Computed values

- B20 NiSi in P213, (001) surface, 8.9 Å film: PBE work function Φ 4.72 eV [lab value: NiSi (Pnma): work function = 4.82 eV]
- hexagonal nickel germanide (Ni2Ge) in No. 194, (11-20) surface plane, 7.9 Å thick: PW91 work function Φ 4.75 eV
- Mg4GeSiO8 in P3m1, neutral O vacancy (site 3 of 4), 28-atom cell, from the pure elements: revPBE+D3 (remark: doubtful: it includes the strain energy of another functional's geometry) formation enthalpy 6.04 eV
- BiSb3Se6, Ti_Sb defect (site 1 of 3) in a sheet, substituted fraction x = 1/6: PBEsol (remark: doubtful: the moment doesn't fit the electron count, so bands are partly filled on this k-mesh) total spin magnetic moment of the cell 0.778 μ_B, largest local magnetic moment (spin contribution) 0.451 μ_B
- orthorhombic Ti-Ta compound TiTa (100) in No. 65, 8.1 Å thick: PBE work function Φ 3.54 eV
- trigonal GaInPSb (11-20) in No. 156, 6.3 Å thick: PBEsol ionisation energy 5.10 eV
- monoclinic Sb4S3Te3 in No. 8, neutral S_Te defect (site 2 of 3), 30-atom supercell, referenced to the pure elements: PBE+D3(BJ) formation enthalpy -0.23 eV
- monoclinic magnesium cadmium oxide (Mg2Cd3O5) in No. 12, neutral V_Mg defect, 30-atom supercell: PBE average outward movement of the atoms coordinating the defect site 0.246 Å, maximum displacement of a host atom from its unrelaxed position 0.302 Å
- Ga2AlP3 in P3m1, (11-20) surface, 7.7 Å film: PBE+D3 CBM depth below vacuum 4.14 eV
- cobalt iodide (CoI2), free-standing 2D crystal: PBE largest local magnetic moment (spin contribution) 2.285 μ_B, electronic DOS in a window of about ±0.4 eV centered on the Fermi energy 1.065 states/eV per atom, spin polarisation of the electronic states near the Fermi level -40.89 %
- cubic Mn-Co compound MnCo (110) in No. 221, 6.0 Å thick: PBEsol surface energy γ 2.79 J/m²
- trigonal scandium indium gallium nitride (Sc3InGa2N6) in No. 156, neutral V_Ga defect (site 1 of 2), 48-atom supercell: r²SCAN average outward movement of the atoms coordinating the defect site 0.127 Å, maximum displacement of a host atom from its unrelaxed position 0.161 Å
- monoclinic rubidium cadmium phosphide (RbCd4P3) in No. 12: SevenNet-l3i5 (machine-learned potential) volume per atom 26.3 Å3/atom
- trigonal ZnCdNF (11-20) in No. 156, 5.1 Å thick: PBE ionisation energy 4.81 eV
- orthorhombic BAl2As2Sb (100) in No. 44, 3.9 Å thick: PBEsol ⟨dNN⟩ 2.186 Å, extent of the slab's atomic coordinates along the surface normal 2.630 Å, minimum interatomic distance 2.033 Å
- orthorhombic Co-Ni-Al compound CoNiAl2 in No. 44, neutral V_Co defect (site 1 of 3), 24-atom supercell, referenced to the pure elements: LAK (remark: doubtful: it includes the strain energy of another functional's geometry) formation enthalpy 1.23 eV